dielectric-dependent range-separated hybrid r2SCAN predicts that substrate-free 1L-GaSe with one adsorbed Se atom (remark: the defect holds the carrier little better than the perfect sheet does; the same atoms are lower as another defect; such values missed their lab check) has a trap level Et − Ev (−/2−) of 3.96 eV, a trap depth Ec − Et (−/2−) of -0.22 eV and a (-1/-2) charge transition level relative to the vacuum level of -2.83 eV.

HSE06 hybrid DFT gives O_C in 3C-silicon carbide (F4̄3m) (remark: a less sure level; may be too deep) a trap level Et − Ev (2+/+) of 1.84 eV, a trap depth Ec − Et (2+/+) of 0.38 eV, a trap level Et − Ev (+/0) of 2.18 eV and a trap depth Ec − Et (+/0) of 0.05 eV.